First-principles data

Ga2LuLaO6 [R32] by r2SCAN+D3(BJ)-ATM (remark: doubtful: the cell and its end members may not have kept one structure) => LaGaO3–LuGaO3 mixing energy (R-3c endmembers as reference) 20.44 meV atom⁻¹